Calculated properties

Within r²SCAN+U, Cu3SiO4 (I-42m, #121) (remark: with a gain too small to trust) is found to have a real-space periodicity of the spiral magnetic order of 10 Å, a deviation from collinearity of the nearest mutually rotated spins in the spin spiral of 21 degrees and a spin-spiral twist rate q of 360 ° per nm.